First-principles data

crystal; space group; case; functional; length of the most stretched Zr–B bond at 17.5% shear strain [Å]; length of the most stretched Zr–B bond at 21% shear strain [Å]; length of the most stretched Zr–B bond at 24.5% shear strain [Å]; length of the most stretched Zr–B bond at 26.2% shear strain [Å]; length of the most stretched Zr–B bond at 27.1% shear strain [Å]
zirconium boride (ZrB2); P6/mmm; AlB2-type structure, in shear on (10-10) along [0001], other stresses relaxed; r2SCAN; 2.819; 2.881; 2.942; 2.953; 2.960